Simulation summary

ordered Ba₀.₅Sr₀.₅Zr₀.₅Ti₀.₅O₃ (space group P4/n) was studied in GGA-PBE (remark: doubtful: it includes the strain energy of another functional's geometry), where its formation energy equals -3.17 eV per atom.

ordered AlP₀.₅As₀.₅ (space group R3m) was studied in r²SCAN, where its formation energy equals -0.68 eV per atom.

Within GGA-PBEsol, InGaAl2Sb4 (space group Pm) is found to have a formation energy of -0.09 eV per atom.

Within PET-MAD-S 1.6 (machine-learned potential), Hf₂SeSH₄ (space group P4/mmm) is found to have a formation energy of -0.40 eV per atom.

Within WC, PbSrZr₂O₆ (space group Cmmm) is found to have a formation energy of -3.14 eV per atom.

GeZrO₄ (space group Cmmm) was studied in LDA, where its formation energy equals -2.84 eV per atom.

Within GGA-PBEsol, ordered KTa₀.₅Nb₀.₅O₃ (space group Fm-3m) is found to have a formation energy of -2.67 eV per atom.

Within LDA, NiFe (space group P4/nmm) (started as P4/nmm) (remark: doubtful: it includes the strain energy of another functional's geometry) is found to have a formation energy of 0.05 eV per atom.